1. amorphous Al2O3 with 7.2 OH per nm², reaction C4H10O3P* + H* → C4H10 + HO3P* at a full inhibitor layer of butylphosphonic acid (bound by BuPO3H2 + OH* → PC4H10O3* + H2O; 5.4 per nm²), 1.11 nm² cell: transition-state theory on ωB97M-V//r²SCAN+rVV10 (remark: r2SCAN+rVV10 missed its lab check on layers' densities and losses; a higher saddle may lie on the way; one patch of a glass that a learned potential made; other bonds change too; the slab has a lower form; with estimated vibrations) log10 of the forward reaction rate constant in s⁻¹, T = 250 °C -18.7
2. bare W(110), reaction CHO2* → CHO* + O* at a full inhibitor layer of HCOOH (bound by HCOOH → CHO2* + ½ H2; 7.4 per nm²), 1.48 nm² cell: transition-state theory on optB88-vdW//r²SCAN+rVV10 (remark: r2SCAN+rVV10 missed its lab check on layers' densities and losses; a higher saddle may lie on the way; with estimated vibrations) log10 of the forward reaction rate constant in s⁻¹, T = 250 °C -2.6